First-principles data

(112̄0) InBP₂ surface (No. 160), 7.4 Å film by RPBE (remark: doubtful: it includes the strain energy of another functional's geometry) => E_surf -0.07 J/m²
(100) Sc₂In₂AlN₅ surface (No. 12), 13.7 Å film by GGA-PBEsol => E_surf 2.63 J/m²